DFT results

hybrid DFT (HSE06) gives a Sc-for-Al substitution next to a Zr-for-Al substitution in 2H-aluminium nitride (charge 0, spin 1/2, about C1 symmetry, nucleus: Al with 4 N at 1.86 to 1.91 Å, 3.08 Å from the atom with the most spin) (remark: the isotropic part lacks core polarization) an isotropic ²⁷Al hyperfine coupling a of -3.09 MHz and an axial ²⁷Al hyperfine coupling b (A∥ = a + 2b) of 4.00 MHz.